Simulation summary

cubic Mg$_3$Ga in Pm$\bar{3}$m, (311)-oriented surface, 11.7-Å-thick slab by DFT-LDA => calculated bandgap energy 0.00 eV